Computed values

According to G₀W₀@r2SCAN, Tl5S2Br (#140) (start: r²SCAN) has a minimum direct G0W0 band gap (r2SCAN starting point) of 1.03 eV and a difference between the direct and fundamental band gaps (G0W0 from r2SCAN) of 0.00 eV.